DFT results

r²SCAN gives SrRh₂SiP in I4mm a n(Rh 4d) per atom summed over filled states of 8.4, a rhodium 4d band centre (filled states only, Fermi level at zero) of -3.61 eV, a n(Si 3p) per atom summed over filled states of 2.8, a silicon 3p band centre (filled states only, Fermi level at zero) of -4.01 eV, a n(P 3p) per atom summed over filled states of 3.8 and a phosphorus 3p band centre (filled states only, Fermi level at zero) of -4.64 eV. r2SCAN+rVV10 gives K₄Au₂BiAs in Amm2 an electron density-of-states effective mass of 0.45 m_0, a conduction-band effective DOS at 300 K of 7.6e+18 cm⁻³, a ΔE to next CB of 0.32 eV, an effective mass (holes) of 1.9 m_0, a m_dh* of 2.1 m_0 and an effective density of states at the valence band edge at 300 K of 7.8e+19 cm⁻³.